Calculated properties

A surface O atom (bonded to Si, and to Ga of the adsorbate; 0.4 Å below the adsorbate-free surface's top heavy atom) beside the adsorbed product of the step O-GaCl2* + Sb(SiMe3)3 → O-GaCl(Sb(SiMe3)2)* + SiMe3Cl (earlier: GaCl3 monomer binds at O-H and loses Cl as HCl) on OH-terminated α-cristobalite SiO2(101) bearing 4.9 single Si–OH groups per square nanometer (coverage 0.61 per nm²) was studied in r2SCAN on r2SCAN+rVV10 geometries (remark: the product may have lower forms; less sure, as electrons probably drifted into a level that the hole pulls down), where its net Bader charge of the core-ionized oxygen atom, core-hole charge included equals -0.85 e.
Within r2SCAN on r2SCAN+rVV10 geometries, an O atom (in C7H5CoO2; bonded to C, and to 2 Hf of the surface) of reacted CoCp(CO)2 (turned into C7H7CoNO2 (with NH2 from the slab, on Hf)) on aminated m-HfO2(001) (3.8 μ-NH2 nm⁻², 3.8 μ-OH nm⁻²) (coverage 0.95 per nm²) (remark: the surface is metastable, as it has a lower form; other products may be lower; less sure, as electrons probably drifted into a level that the hole pulls down) is found to have a net Bader charge of the core-ionized oxygen atom, core-hole charge included of -0.78 e and an increase in the adsorbate's Bader electron population with the core hole (an overestimate of the charge transfer) of 0.31.
Within DFT-r2SCAN, an Y–vacancy defect pair (Y_La–V_O) in hexagonal lanthanum(III) oxide (charge +2, on the O site with 4 La at 2.37 to 2.45 Å) is found to have a 3-atom average of the O net atomic charge (Bader) at 2.0 Å from the defect center of -1.40 e, a 3-atom average of the La net atomic charge (Bader) at 3.2 Å from the defect center of 2.06 e, a 3-atom average of the O net atomic charge (Bader) at 3.3 Å from the defect center of -1.44 e, a 3-atom average of the O net atomic charge (Bader) at 3.9 Å from the defect center of -1.43 e, a 4-atom average of the La net atomic charge (Bader) at 4.0 Å from the defect center of 2.10 e and a 2-atom average of the La net atomic charge (Bader) at 4.7 Å from the defect center of 2.10 e.
Within DFT-r2SCAN, a Ta–vacancy defect pair (Ta_Hf–V_Zr) in HZO (space group #7) (polar orthorhombic phase, Hf and Zr in alternate (001) planes, charge -3, atom: O with 1 Hf at 1.97 Å and 1 Zr at 1.97 Å, 2.2 Å from the defect) is found to have a net Bader charge on O in the ground state of -1.21 e and an O Bader charge variation ΔQ with respect to the perfect lattice of 0.11 e.